{"compound": "YPd2Si (yttrium palladium silicide)", "space_group": "Pnma", "method": "r²SCAN", "ΔE_f [eV/atom]": -1.00}
{"compound": "CuMgP2O7", "space_group": "P-1", "method": "r2SCAN+U", "ΔE_f [eV/atom]": -2.40}
{"compound": "La2AgZn4Ga3 intermetallic", "space_group": "P-4m2", "method": "r²SCAN", "ΔE_f [eV/atom]": -0.50}
{"compound": "CaAg2F4 (calcium silver fluoride)", "space_group": "Cmmm", "method": "r²SCAN", "ΔE_f [eV/atom]": -2.35}